At the GGA-PBEsol level, a neutral gallium-on-aluminum antisite in GaAlNAs (space group #156) (36-atom supercell, referenced to the pure elements) shows a formation energy of 0.6 eV.
According to GGA-PBEsol, a neutral mercury vacancy defect in Na<sub>2</sub>HgSn (space group #216) (32-atom supercell) has a mean outward shift of the defect site's first shell of neighbours of -0.158 Å and a largest shift of a host atom of 0.330 Å.
According to r²SCAN, cubic perovskite RbMgF<sub>3</sub> (space group #221) has a lattice constant a of 4.060 Å.
At the GGA-PBE level, CoPdGeSi(110) surface (space group #99) (7.0 Å thick layer) shows a mean distance to the nearest neighbour of 2.363 Å, a distance between the film's outermost nuclei of 4.933 Å and a shortest distance between two atoms of 2.219 Å.